Computed values

Task: estimate the r2SCAN+rVV10 with HSE06 band edges result for cubic LaAlO$_{3}$(100) grown on stannite-type Ag$_{2}$ZnSnS$_{4}$(001).
Answer: valence band offset ΔE$_{v}$ (positive if lower in Ag$_{2}$ZnSnS$_{4}$) -1.16 eV and conduction band offset ΔE$_{c}$ (positive if lower in Ag$_{2}$ZnSnS$_{4}$) 2.38 eV

Q: What does r2SCAN+rVV10 with HSE06 band edges give for Fm-3m CaF2(111) on Fm-3m K2O(111)?
A: The valence band offset ΔE$_{v}$ (positive if lower in K$_{2}$O) is -6.92 eV and the conduction band offset ΔE$_{c}$ (positive if lower in K$_{2}$O) is -0.647 eV.

Q: What does r2SCAN+rVV10 with HSE06 band edges give for rhombohedral Ga$_{2}$O$_{3}$(0001) grown on cubic GaSb(111)A?
A: The valence band offset ΔE$_{v}$ (positive if lower in GaSb) is -4.16 eV and the conduction band offset ΔE$_{c}$ (positive if lower in GaSb) is -0.139 eV.

Task: estimate the r2SCAN+rVV10 with HSE06 band edges result for trigonal BaMg$_{2}$P$_{2}$(0001) grown on hexagonal MoSe$_{2}$(0001).
Answer: valence band offset ΔE$_{v}$ (positive if lower in MoSe$_{2}$) 0.663 eV and conduction band offset ΔE$_{c}$ (positive if lower in MoSe$_{2}$) 1.02 eV